Calculated properties

gaseous WCl4(OiPr)2⁺, doublet, cation of: tetrachlorodiisopropoxotungsten
functional: ωB97X-D3(BJ)
remark: the ion is at best metastable
highest Hirshfeld-partitioned spin population at a single Cl center: 0.50
Hirshfeld spin population on each isopropoxo ligand: 0.00

gaseous TiCl4(py)⁺, doublet, cation of: tetrachloro(pyridine)titanium
functional: ωB97X-D3(BJ)
highest Hirshfeld-partitioned spin population at a single Cl center: 0.51
Hirshfeld spin population of the py ligand: 0.01